Calculated properties

| Formula | Method | Sn-H distance (new bond in the first product) [Å] | Sn-H Mayer bond order (new bond in the first product) | Hirshfeld charge on the Sn in the first product [e] | Al-C distance (new bond in the second product) [Å] | Al-C Mayer bond order (new bond in the second product) | Hirshfeld charge on the Al in the second product [e] |
|---|---|---|---|---|---|---|---|
| the gas-phase ligand exchange SnH(CH3)3 + AlH3 → SnH2(CH3)2 + AlH2(CH3) | ωB97X-D3(BJ) | 1.71 | 0.94 | 0.43 | 1.95 | 1.07 | 0.52 |